{"compound": "Tm2CdS4", "space_group": "Fd-3m", "method": "r2SCAN+D4", "remark": "4f moments left out", "net magnetization [μB per atom]": 0.0}
{"compound": "Sc2O", "space_group": "I4_1/amd", "method": "DFT-PBEsol", "net magnetization [μB per atom]": 0.0}
{"compound": "NaRh6As4", "space_group": "P-6m2", "method": "DFT (r2SCAN)", "net magnetization [μB per atom]": 0.0}
{"compound": "HgCdPCl", "space_group": "Pmma", "method": "r2SCAN+rVV10", "net magnetization [μB per atom]": 0.0}
{"compound": "ZnCr3(SO4)6", "space_group": "R3", "method": "r2SCAN+U", "net magnetization [μB per atom]": 0.2}
{"compound": "Mg4ZnO5", "space_group": "I4/m", "method": "DFT (r2SCAN)", "net magnetization [μB per atom]": 0.0}
{"compound": "PbGeSe2", "space_group": "Pm", "method": "r2SCAN+rVV10", "net magnetization [μB per atom]": 0.0}
{"compound": "Sc2O2S", "space_group": "P-3m1", "method": "DFT (r2SCAN)", "net magnetization [μB per atom]": 0.0}